Calculated properties

SevenNet-0 (machine-learned potential) gives VMoB2 in Amm2 an atomic volume of 9.8 Å3/atom.

HSEsol predicts that orthorhombic ordered In0.8Ga0.2P0.8Sb0.2 in Imm2 has a calculated smallest valence-to-conduction band gap at the same k-point of 0.670 eV.

PET-OMat-S (machine-learned potential) gives orthorhombic Co-Cu compound Co5Cu2 in Immm a formation energy per atom of 0.10 eV/atom.

PET-MAD-S 1.6+D3(BJ) (machine-learned potential) gives Sn3Si3N8 in C2 an atomic volume of 12.0 Å3/atom.